Within a mean-field microkinetic model on optB88-vdW//rev-vdW-DF2 (worse than guessing on published processes), the Ir(MeCp)(cod)–purge–O2–purge–CH3OH–purge cycle for thermal ALD of Ir on Ir(111) (doses: 10 Pa for 2 s then 100 Pa for 10 s then 100 Pa for 10 s, with 5 s purges, cod: 1,5-cyclooctadiene) (remark: this model missed its lab check; the model has no sink for the precursor's carbon, so any that stays limits growth; no growth of Ir, with solid IrO2 favoured; that may be false, as this functional puts deposition too far uphill) is found to have a net Ir growth per cycle (100 °C) of 0.00 atoms/nm².